## S substituting for Ir at the IrAl(110)/Ta-terminated WC-type TaN(0001) coincidence interface, one solute atom per 1.14 nm², matched at 9:16 surface cells, rotated by 5.9°, TaN strained by -0.4% and -4.2%
RPBE results
remark: not checked against measurements; an idealized interface, with no sites tried inside the TaN
impurity segregation energy at the most favourable site with respect to a substitutional lattice site in bulk IrAl (negative = exothermic): -1.70 eV

## IrAl (CsCl prototype), Σ5 (310)[001] symmetric tilt GB, Ag on Ir site, substituting on the most open Ir site, one solute atom per 0.85 nm²
r²SCAN results
remark: not checked against measurements
E_seg vs. substitutional solute in bulk IrAl (E_seg < 0: segregation favored): -0.81 eV